Calculated properties

Be-substituted wurtzite ZnO (8.33% cation-site substitution), cell and ions relaxed to zero stress, one Zn44Be4O48 SQS cell, single ferroelectric domain
functional: HSE06 hybrid DFT
remark: the same calculation in r2SCAN+rVV10 missed its lab check
d33: 8.9 pm/V
d31: -4.3 pm/V
d15: -8.9 pm/V
effective thin-film piezoelectric constant d33,f, clamped in plane, along c: 4.88 pm/V

Sc,F-codoped polar orthorhombic Hf0.5Zr0.5O2 (Pca2₁) with Sc on 6.25% of cation sites and F on 3.12% of anion sites, no applied stress, random alloy modelled by one Hf15Zr15Sc2O62F2 SQS, single-domain, axis convention: 1 the longest axis, 3 parallel to P on the fluorite-referenced branch
functional: r2SCAN meta-GGA
remark: not checked against measurements
d33: -1.5 pm/V
d31: -3.7 pm/V
d32: -2.3 pm/V
d15: -3.6 pm/V
d24: 6.8 pm/V
effective thin-film piezoelectric constant d33,f, clamped in plane, along c: -3.22 pm/V

wurtzite AlN with Nd on 8.33% of the cation sites, stress-free, one quasi-random Al44Nd4N48 cell, single domain
functional: r2SCAN+rVV10
remark: this method missed its lab check
d33: 6.2 pm/V
d31: -2.7 pm/V
d15: -3.8 pm/V
effective thin-film piezoelectric constant d33,f, clamped in plane, along c: 4.47 pm/V

polar orthorhombic (Pca21) HfO2 with Al on 12.5% of the cation sites, Si on 6.25% of the cation sites and compensating vacancies on 3.12% of the O sites, stress-free, one quasi-random Hf26Al4Si2O62 cell, single domain, axis 1 the long one and 3 along the polarization as counted from fluorite
functional: GGA-PBEsol
remark: not checked against measurements; uncertain, as one strain is very soft
d33: -3.5 pm/V
d31: 0.1 pm/V
d32: -3.1 pm/V
d15: -4.5 pm/V
d24: 17.1 pm/V

wurtzite AlN with B on 8.33% of the cation sites, with the dopants filling whole columns along c, stress-free, Al44B4N48 cell, single domain
functional: DFT-LDA
remark: the same calculation in r2SCAN+rVV10 missed its lab check
d33: 5.8 pm/V
d31: -2.4 pm/V
d15: -2.5 pm/V
effective thin-film piezoelectric constant d33,f, clamped in plane, along c: 4.38 pm/V

ZrO2:Ca (Pca2₁, 6.25% cation-site substitution, 3.12% of O sites vacant for charge balance), no applied stress, random alloy modelled by one Zr30Ca2O62 SQS, single-domain, axis convention: 1 the longest axis, 3 parallel to P on the fluorite-referenced branch
functional: r2SCAN+rVV10
remark: not checked against measurements; the polar phase is strongly distorted
d33: 0.9 pm/V
d31: 7.1 pm/V
d32: -5.2 pm/V
d15: 4.4 pm/V
d24: 12.8 pm/V
effective thin-film piezoelectric constant d33,f, clamped in plane, along c: 1.02 pm/V

In-doped wurtzite AlN with In on 25% of cation sites, confined to alternate (0001) planes, variable-cell relaxation to zero stress, Al36In12N48 supercell, single-domain state
functional: r2SCAN meta-GGA
remark: the same calculation in r2SCAN+rVV10 missed its lab check
d33: 4.4 pm/V
d31: -2.1 pm/V
d15: -4.0 pm/V
effective thin-film piezoelectric constant d33,f, clamped in plane, along c: 3.19 pm/V

wurtzite AlN co-doped with Mg (16.7% of cation sites) and Ta (8.33% of cation sites), cell and ions relaxed to zero stress, one Al36Mg8Ta4N48 SQS cell, single ferroelectric domain
functional: DFT-LDA
remark: the same calculation in r2SCAN+rVV10 missed its lab check
d33: 11.0 pm/V
d31: -4.1 pm/V
d15: -3.2 pm/V
effective thin-film piezoelectric constant d33,f, clamped in plane, along c: 7.41 pm/V

wurtzite GaN with Mg on 25% of the cation sites and W on 8.33% of the cation sites, stress-free, one quasi-random Ga32Mg12W4N48 cell, single domain
functional: GGA-PBEsol
remark: the same calculation in r2SCAN+rVV10 missed its lab check
d33: 5.6 pm/V
d31: -2.4 pm/V
d15: -3.8 pm/V
effective thin-film piezoelectric constant d33,f, clamped in plane, along c: 3.93 pm/V

polar orthorhombic (Pca21) ZrO2 with Lu on 12.5% of the cation sites and Nb on 12.5% of the cation sites, no applied stress, random alloy modelled by one Zr24Lu4Nb4O64 SQS, single-domain, axis convention: 1 the longest axis, 3 parallel to P on the fluorite-referenced branch
functional: DFT-LDA
remark: not checked against measurements
d33: -3.5 pm/V
d31: -1.7 pm/V
d32: -2.6 pm/V
d15: -2.5 pm/V
d24: 10.0 pm/V
effective thin-film piezoelectric constant d33,f, clamped in plane, along c: -4.99 pm/V

ferroelectric orthorhombic (Pca2_1) ZrO2 with 6.25% uncompensated oxygen vacancies (per O site), cell and ions relaxed to zero stress, Zr32O60 cell, single-domain state, 1 along the long axis, 3 along P measured from the fluorite phase
functional: DFT-LDA
remark: not checked against measurements
d33: -9.5 pm/V
d31: 1.2 pm/V
d32: -2.1 pm/V
d15: -1.7 pm/V
d24: 8.3 pm/V
effective thin-film piezoelectric constant d33,f, clamped in plane, along c: -9.80 pm/V

polar orthorhombic (Pca21) Hf0.75Zr0.25O2 with Sr on 3.12% of the cation sites and compensating vacancies on 1.56% of the O sites, stress-free, one quasi-random Hf23Zr8SrO63 cell, single domain, axis 1 the long one and 3 along the polarization as counted from fluorite
functional: r2SCAN+rVV10
remark: not checked against measurements
d33: -2.4 pm/V
d31: -2.0 pm/V
d32: -2.8 pm/V
d15: -2.6 pm/V
d24: 6.3 pm/V
effective thin-film piezoelectric constant d33,f, clamped in plane, along c: -3.89 pm/V

polar orthorhombic (Pca21) ZrO2 with Ca on 3.12% of the cation sites and Mo on 3.12% of the cation sites, stress-free, one quasi-random Zr30CaMoO64 cell, single domain, axis 1 the long one and 3 along the polarization as counted from fluorite
functional: HSE06 hybrid DFT
remark: not checked against measurements
d33: -2.3 pm/V
d31: -9.6 pm/V
d32: -2.6 pm/V
d15: -7.9 pm/V
d24: 6.6 pm/V
effective thin-film piezoelectric constant d33,f, clamped in plane, along c: -4.79 pm/V

charge-compensated La/Gd co-doped polar orthorhombic HfO2 (Pca2_1) with La on 6.25% and Gd on 6.25% of cation sites and vacancies on 3.12% of O sites, no applied stress, random alloy modelled by one Hf28La2Gd2O62 SQS, single-domain, axis convention: 1 the longest axis, 3 parallel to P on the fluorite-referenced branch
functional: DFT-LDA
remark: not checked against measurements
d33: -1.6 pm/V
d31: 4.7 pm/V
d32: -3.6 pm/V
d15: 4.4 pm/V
d24: 17.2 pm/V
effective thin-film piezoelectric constant d33,f, clamped in plane, along c: -1.38 pm/V

wurtzite AlN co-doped with Be (25% of cation sites) and Sn (25% of cation sites), cell and ions relaxed to zero stress, one Al24Be12Sn12N48 SQS cell, single ferroelectric domain
functional: HSE06 hybrid DFT
remark: the same calculation in r2SCAN+rVV10 missed its lab check
d33: 6.9 pm/V
d31: -2.9 pm/V
d15: -2.1 pm/V
effective thin-film piezoelectric constant d33,f, clamped in plane, along c: 4.99 pm/V

wurtzite AlN with Yb on 16.7% of the cation sites, stress-free, one quasi-random Al40Yb8N48 cell, single domain
functional: DFT-LDA
remark: the same calculation in r2SCAN+rVV10 missed its lab check
d33: 11.8 pm/V
d31: -4.8 pm/V
d15: -3.8 pm/V
effective thin-film piezoelectric constant d33,f, clamped in plane, along c: 7.32 pm/V

wurtzite GaN with Mg on 25% of the cation sites and Sn on 25% of the cation sites, stress-free, one quasi-random Ga24Mg12Sn12N48 cell, single domain
functional: r2SCAN meta-GGA
remark: the same calculation in r2SCAN+rVV10 missed its lab check
d33: 5.7 pm/V
d31: -2.6 pm/V
d15: -4.4 pm/V
effective thin-film piezoelectric constant d33,f, clamped in plane, along c: 4.06 pm/V

wurtzite AlN doped with Ge (18.8% of cation sites), charge-compensated by cation vacancies (6.25% of cation sites), cell and ions relaxed to zero stress, one Al36Ge9N48 SQS cell, single ferroelectric domain
functional: DFT-LDA
remark: the same calculation in r2SCAN+rVV10 missed its lab check
d33: 6.7 pm/V
d31: -2.9 pm/V
d15: -3.5 pm/V
effective thin-film piezoelectric constant d33,f, clamped in plane, along c: 4.99 pm/V

o-ZrO2:Ce (Pca2₁, 6.25% of cations) with the dopants filling successive neighbouring cation planes stacked along [010], cell and ions relaxed to zero stress, Zr30Ce2O64 cell, single-domain state, 1 along the long axis, 3 along P measured from the fluorite phase
functional: GGA-PBEsol
remark: not checked against measurements
d33: -3.3 pm/V
d31: -1.9 pm/V
d32: -3.1 pm/V
d15: -2.7 pm/V
d24: 9.8 pm/V
effective thin-film piezoelectric constant d33,f, clamped in plane, along c: -5.00 pm/V

polar orthorhombic (Pca21) ZrO2 with Se on 1.56% of the anion sites, cell and ions relaxed to zero stress, Zr32O63Se cell, single-domain state, 1 along the long axis, 3 along P measured from the fluorite phase
functional: DFT-LDA
remark: not checked against measurements
d33: -3.7 pm/V
d31: -0.7 pm/V
d32: -3.0 pm/V
d15: -2.2 pm/V
d24: 9.6 pm/V
effective thin-film piezoelectric constant d33,f, clamped in plane, along c: -5.00 pm/V

polar orthorhombic (Pca21) HfO2 with Si on 3.12% of the cation sites and uncompensated vacancies on 1.56% of the O sites, stress-free, one quasi-random Hf31SiO63 cell, single domain, axis 1 the long one and 3 along the polarization as counted from fluorite
functional: HSE06 hybrid DFT
remark: not checked against measurements
d33: -2.3 pm/V
d31: -4.2 pm/V
d32: -0.7 pm/V
d15: -4.4 pm/V
d24: 10.0 pm/V
effective thin-film piezoelectric constant d33,f, clamped in plane, along c: -3.51 pm/V

polar orthorhombic (Pca21) Hf0.5Zr0.5O2 with Y on 12.5% of the cation sites, Ce on 6.25% of the cation sites and compensating vacancies on 3.12% of the O sites, stress-free, one quasi-random Hf13Zr13Y4Ce2O62 cell, single domain, axis 1 the long one and 3 along the polarization as counted from fluorite
functional: r2SCAN meta-GGA
remark: not checked against measurements; the polar phase is strongly distorted; a more distorted form of the stress-free polar phase is lower; functionals disagree widely
d33: -0.8 pm/V
effective thin-film piezoelectric constant d33,f, clamped in plane, along c: -0.82 pm/V

polar orthorhombic (Pca21) Hf0.5Zr0.5O2 with N on 1.56% of the anion sites and F on 1.56% of the anion sites, no applied stress, random alloy modelled by one Hf16Zr16O62NF SQS, single-domain, axis convention: 1 the longest axis, 3 parallel to P on the fluorite-referenced branch
functional: r2SCAN+rVV10
remark: not checked against measurements
d33: -2.0 pm/V
d31: -2.4 pm/V
d32: -2.4 pm/V
d15: -2.6 pm/V
d24: 7.1 pm/V
effective thin-film piezoelectric constant d33,f, clamped in plane, along c: -3.47 pm/V

polar orthorhombic (Pca21) Hf0.5Zr0.5O2 with Er on 12.5% of the cation sites and compensating vacancies on 3.12% of the O sites, stress-free, one quasi-random Hf14Zr14Er4O62 cell, single domain, axis 1 the long one and 3 along the polarization as counted from fluorite
functional: GGA-PBEsol
remark: not checked against measurements; functionals disagree widely
d33: -1.2 pm/V
effective thin-film piezoelectric constant d33,f, clamped in plane, along c: -1.45 pm/V